initially clean Ge(100)-p(2×2) (asymmetric dimers) with 6.3 F/nm² added, recoil ejection of F from the surface, kick along the outward normal to the F atom, which has 1 F-Ge bond to the surface and is outermost, 1.28 nm² cell at 0 K by r²SCAN+rVV10 on r²SCAN geometries (remark: the same calculation in r2SCAN missed its lab check on differences between elements' cohesive energies) => energy cost of removing a neutral fluorine atom with all atomic positions fixed 4.69 eV